{"formula": "Bi1 Ti6 Zn1", "sg": "Pm-3", "xc": "DFT (PBEsol)", "density of electronic states g(E) within roughly 0.4 eV on either side of the Fermi level [states/eV per atom]": 1.373}
{"formula": "Ga3 La2 Rh4 Zn1", "sg": "P-4m2", "case": "Ni substitutional on Zn (Ni_Zn), 1/4 substitution", "xc": "DFT (PBEsol)", "density of electronic states g(E) within roughly 0.4 eV on either side of the Fermi level [states/eV per atom]": 0.554}
{"formula": "Al2 C3 Nb2 Ti3", "sg": "R3m", "xc": "r2SCAN+D3(BJ)", "density of electronic states g(E) within roughly 0.4 eV on either side of the Fermi level [states/eV per atom]": 0.325}
{"formula": "MgLa4Zn", "sg": "P4/mmm", "case": "Al substituting for Mg, 1 in 4", "xc": "r2SCAN+D3(BJ)+SOC", "density of electronic states g(E) within roughly 0.4 eV on either side of the Fermi level [states/eV per atom]": 1.122}
{"formula": "C5 Si4 W1", "sg": "R3m", "case": "Ga substitutional on Si (Ga_Si) (site 4 of 4), 1/16 substitution", "xc": "r2SCAN meta-GGA", "remark": "doubtful: the cells may differ in a second way, such as a distortion that only some of them made, so their differences needn't come from the stated change", "density of electronic states g(E) within roughly 0.4 eV on either side of the Fermi level [states/eV per atom]": 0.193}
{"formula": "Cr2 Hf2 N5 Ti1", "sg": "R-3m", "xc": "r2SCAN meta-GGA", "density of electronic states g(E) within roughly 0.4 eV on either side of the Fermi level [states/eV per atom]": 0.285, "spin polarization near E_F [%]": -0.80, "maximum site-projected spin moment [μB]": 2.520}
{"formula": "Ca3Ni7Si2", "sg": "R-3m", "xc": "HSE06 hybrid DFT", "density of electronic states g(E) within roughly 0.4 eV on either side of the Fermi level [states/eV per atom]": 0.360}
{"formula": "HfMoS2Te2", "sg": "P-6m2", "xc": "HLE17", "density of electronic states g(E) within roughly 0.4 eV on either side of the Fermi level [states/eV per atom]": 0.604}